Calculated properties

Sr$_{2}$Pd$_{6}$SnP (R-3m), 119Sn Mössbauer spectroscopy | r²SCAN | δ(Sn) relative to CaSnO$_{3}$ or SnO$_{2}$: 1.55 mm/s | nuclear quadrupole splitting of Sn: 1.97 mm/s | electric field gradient (EFG) V$_{zz}$ at tin nuclei: -23.8 ×10²¹ V/m² | tin electric field gradient (EFG) asymmetry parameter: 0.00
TaPd$_{6}$Sn (P4/mmm), 119Sn Mössbauer spectroscopy | r²SCAN | δ(Sn) relative to CaSnO$_{3}$ or SnO$_{2}$: 1.63 mm/s | nuclear quadrupole splitting of Sn: 0.02 mm/s
CdI2-type SnSe$_{2}$, 119Sn Mössbauer spectroscopy | r2SCAN+rVV10 | δ(Sn) relative to CaSnO$_{3}$ or SnO$_{2}$: 1.36 mm/s | nuclear quadrupole splitting of Sn: -0.01 mm/s | electric field gradient (EFG) V$_{zz}$ at tin nuclei: 0.112 ×10²¹ V/m² | tin electric field gradient (EFG) asymmetry parameter: 0.00
Ba$_{2}$SnGeTe$_{5}$ (Cmc2$_{1}$), 119Sn Mössbauer spectroscopy | r2SCAN+rVV10 | δ(Sn) relative to CaSnO$_{3}$ or SnO$_{2}$: 3.22 mm/s | nuclear quadrupole splitting of Sn: 0.51 mm/s | electric field gradient (EFG) V$_{zz}$ at tin nuclei: -6.17 ×10²¹ V/m² | tin electric field gradient (EFG) asymmetry parameter: 0.17
BaAu2SnSeS3 (P1), 119Sn Mössbauer spectrum | r2SCAN+rVV10 | δ(Sn) relative to CaSnO$_{3}$ or SnO$_{2}$: 1.53 mm/s | nuclear quadrupole splitting of Sn: 0.14 mm/s | electric field gradient (EFG) V$_{zz}$ at tin nuclei: -1.50 ×10²¹ V/m² | tin electric field gradient (EFG) asymmetry parameter: 0.94
Cu$_{2}$Sn (P4/nmm), 119Sn Mössbauer spectroscopy | r²SCAN | δ(Sn) relative to CaSnO$_{3}$ or SnO$_{2}$: 1.99 mm/s | nuclear quadrupole splitting of Sn: 0.43 mm/s | electric field gradient (EFG) V$_{zz}$ at tin nuclei: -5.15 ×10²¹ V/m² | tin electric field gradient (EFG) asymmetry parameter: 0.00
La$_{8}$SnBi$_{4}$Te$_{3}$ (R-3m), 119Sn Mössbauer spectroscopy | r2SCAN+rVV10 | δ(Sn) relative to CaSnO$_{3}$ or SnO$_{2}$: 1.97 mm/s | nuclear quadrupole splitting of Sn: 0.11 mm/s | electric field gradient (EFG) V$_{zz}$ at tin nuclei: -1.37 ×10²¹ V/m² | tin electric field gradient (EFG) asymmetry parameter: 0.00
HfZrSnC (P6$_{3}$mc), 119Sn Mössbauer spectroscopy | r²SCAN | δ(Sn) relative to CaSnO$_{3}$ or SnO$_{2}$: 2.04 mm/s | nuclear quadrupole splitting of Sn: 2.48 mm/s | electric field gradient (EFG) V$_{zz}$ at tin nuclei: -29.9 ×10²¹ V/m² | tin electric field gradient (EFG) asymmetry parameter: 0.00
Hf$_{5}$NiSn$_{3}$ (P6$_{3}$/mcm), 119Sn Mössbauer spectroscopy | r²SCAN | δ(Sn) relative to CaSnO$_{3}$ or SnO$_{2}$: 1.63 mm/s | nuclear quadrupole splitting of Sn: -0.86 mm/s | electric field gradient (EFG) V$_{zz}$ at tin nuclei: 9.47 ×10²¹ V/m² | tin electric field gradient (EFG) asymmetry parameter: 0.79
CoRhSn$_{4}$ (I4/mcm), 119Sn Mössbauer spectroscopy | r²SCAN | δ(Sn) relative to CaSnO$_{3}$ or SnO$_{2}$: 2.02 mm/s | nuclear quadrupole splitting of Sn: 0.57 mm/s | electric field gradient (EFG) V$_{zz}$ at tin nuclei: -6.61 ×10²¹ V/m² | tin electric field gradient (EFG) asymmetry parameter: 0.45
half-Heusler MgAuSn, 119Sn Mössbauer spectroscopy | r²SCAN | δ(Sn) relative to CaSnO$_{3}$ or SnO$_{2}$: 1.90 mm/s | nuclear quadrupole splitting of Sn: 0.00 mm/s
Rh$_{5}$Sn$_{2}$Ge (Pbam), 119Sn Mössbauer spectroscopy | r²SCAN | δ(Sn) relative to CaSnO$_{3}$ or SnO$_{2}$: 1.38 mm/s | nuclear quadrupole splitting of Sn: -0.93 mm/s | electric field gradient (EFG) V$_{zz}$ at tin nuclei: 11.1 ×10²¹ V/m² | tin electric field gradient (EFG) asymmetry parameter: 0.29
La2Zn2Sn (P4/mbm), 119Sn Mössbauer spectrum | r²SCAN | δ(Sn) relative to CaSnO$_{3}$ or SnO$_{2}$: 1.78 mm/s | nuclear quadrupole splitting of Sn: 0.87 mm/s | electric field gradient (EFG) V$_{zz}$ at tin nuclei: -10.5 ×10²¹ V/m² | tin electric field gradient (EFG) asymmetry parameter: 0.00
In2Sn (Fm-3m), 119Sn Mössbauer spectrum | r²SCAN | δ(Sn) relative to CaSnO$_{3}$ or SnO$_{2}$: 2.30 mm/s | nuclear quadrupole splitting of Sn: 0.00 mm/s
Ba$_{4}$SnSb (I4$_{1}$/amd), 119Sn Mössbauer spectroscopy | r²SCAN | δ(Sn) relative to CaSnO$_{3}$ or SnO$_{2}$: 1.88 mm/s | nuclear quadrupole splitting of Sn: -0.02 mm/s
In2GaSnSe6 (C2/c), 119Sn Mössbauer spectrum | r2SCAN+rVV10 | δ(Sn) relative to CaSnO$_{3}$ or SnO$_{2}$: 2.95 mm/s | nuclear quadrupole splitting of Sn: 0.33 mm/s | electric field gradient (EFG) V$_{zz}$ at tin nuclei: -3.84 ×10²¹ V/m² | tin electric field gradient (EFG) asymmetry parameter: 0.44